DFT results

With r2SCAN+rVV10, we obtain for orthorhombic KPbPS4 (Pnma, no. 62) an elastic constant (C44) of 4.4 GPa, an elastic constant (C55) of 1.5 GPa and an elastic constant (C66) of 13.6 GPa.
Calculations on orthorhombic ZrRhB4 (Pbam, no. 55) with DFT (r2SCAN) yield an elastic constant (C11) of 486 GPa, an elastic constant (C12) of 162 GPa, an elastic constant (C13) of 145 GPa, an elastic constant (C22) of 517 GPa, an elastic constant (C23) of 140 GPa and an elastic constant (C33) of 452 GPa.
With DFT (r2SCAN), we obtain for orthorhombic lithium zinc germanate (Pmn2_1, no. 31) an elastic constant (C44) of 41.0 GPa, an elastic constant (C55) of 42.7 GPa and an elastic constant (C66) of 40.5 GPa.
With DFT (r2SCAN), we obtain for orthorhombic BaMgIn (Pnma, no. 62) an elastic constant (C44) of 20.7 GPa, an elastic constant (C55) of 11.8 GPa and an elastic constant (C66) of 12.0 GPa.
With r2SCAN+rVV10, we obtain for triclinic AuZrF6 (P-1, no. 2) an elastic constant (C44) of 23.7 GPa, an elastic constant (C55) of 17.8 GPa, an elastic constant (C66) of 20.0 GPa, an elastic constant (C14) of 9.8 GPa, an elastic constant (C15) of 11.2 GPa and an elastic constant (C16) of 5.4 GPa.
Calculations on Zn2P4O12·8H2O (P-1) with DFT (r2SCAN) yield an elastic constant (C44) of 14.2 GPa, an elastic constant (C55) of 21.1 GPa, an elastic constant (C66) of 20.2 GPa, an elastic constant (C14) of -0.1 GPa, an elastic constant (C15) of -5.4 GPa and an elastic constant (C16) of -7.0 GPa.
Calculations on orthorhombic CaMg5Zn2 (Immm, no. 71) with DFT (r2SCAN) yield an elastic constant (C11) of 40.2 GPa, an elastic constant (C12) of 34.8 GPa, an elastic constant (C13) of 32.2 GPa, an elastic constant (C22) of 79.5 GPa, an elastic constant (C23) of 22.8 GPa and an elastic constant (C33) of 76.8 GPa.
With r2SCAN+rVV10, we obtain for C11H16N2O6Zn (P1) an elastic constant (C45) of 6.9 GPa, an elastic constant (C46) of 3.4 GPa and an elastic constant (C56) of 2.2 GPa.